Q: What does PBEsol give for NiSiZr (Pnma, No. 62)?
A: The heat of formation is -0.98 eV/atom.

Task: estimate the MACE-MPA-0 (machine-learned potential) result for NiIn2S4 (I-4).
Answer: heat of formation -0.40 eV/atom

Q: What does WC give for PSSe2Y4 (P2/m, No. 10)?
A: The heat of formation is -1.96 eV/atom.

Task: estimate the vdW-DF-C09 result for Hf2Mn3Mo (R-3m, No. 166) (remark: doubtful: it includes the strain energy of another functional's geometry).
Answer: heat of formation -0.21 eV/atom

Task: estimate the r2SCAN result for ScCsTe2O8 (P-3m1).
Answer: heat of formation -1.72 eV/atom

Q: What does BLYP give for AuInSc (P-62m, No. 189)?
A: The heat of formation is -0.58 eV/atom.

Task: estimate the HSE06 result for Ni3Cu2 (R-3m) (remark: doubtful: it includes the strain energy of another functional's geometry).
Answer: heat of formation -0.03 eV/atom

Q: What does rSCAN give for AuCa2ClO2 (R-3m, No. 166)?
A: The heat of formation is -2.37 eV/atom.